First-principles data

At the optB86b-vdW level, AgCuMoPd5 in No. 42 (remark: doubtful: it includes the strain energy of another functional's geometry) shows a MoPd5Ag2–MoPd5Cu2 mixing energy (I4/mmm endmembers as reference) of 16.39 meV per atom.